| Crystal | Space group | Case | Theory | Work function [eV] |
|---|---|---|---|---|
| Fe2Al(0001) surface | P-3m1 | 5.1 Å thick | PBEsol | 4.54 |
| Nb6MoRu | I4/mmm | (100) surface, 11.3 Å film | vdW-DF3-opt1 | 4.55 |
| Ni3GaTe2 | - | Sn_Ga center in a sheet, doped with 11.1% tin | HSE06 | 4.49 |
| MgNi2H3(110) surface | Cmce | 6.0 Å thick | r2SCAN | 4.01 |